Simulation summary

Formula  Space group  Functional  Remark  Bulk modulus [GPa]
AlCr2LaO6  #146  HSEsol  not the ground state  212
Ag3RhBa4  #166  hybrid DFT (HSE06)  -  25